We ran PBEsol on corundum-type Mg4Ta2O9 (under biaxial strain of +1% in the (11-20) plane) and found that its strain along the (11-20) plane normal is -0.725 %. When C17H10N5O8Se4 (P-1) is calculated with rVV10, the heat of formation is -0.13 eV/atom. When Fe7Ni2 (P-3m1) (+1.2% biaxial strain in the (0001) plane) is calculated with PBEsol+DMFT, the calculated bandgap is 0.00 eV. When Hf3MoC4 (I4/mmm) is calculated with r2SCAN, the mass density is 11.90 g/cm3, the avg. NN distance rNN is 2.278 Å, the cell length a is 4.556 Å, the lattice parameter c is 9.139 Å and the mean distance d_avg of the 6 nearest atoms from the Hf site is 2.280 Å. We ran r2SCAN on CaCu2Zn3O6 (P31m) and found that its heat of formation is -1.47 eV/atom. We ran HSE06 on Sc3Ga2N5 (I-4m2) (on the lattice of In3Ga2N5) and found that its calculated bandgap is 3.20 eV. We ran r2SCAN on CoAlF6 (R-3) (in the IrAlF6 lattice) and found that its avg. NN distance rNN is 1.823 Å and its mean distance d_avg of the 6 nearest atoms from the Co site is 1.914 Å. We ran PBEsol on Ba2NiLi3Si2 (P3m1) and found that its B0 is 39 GPa.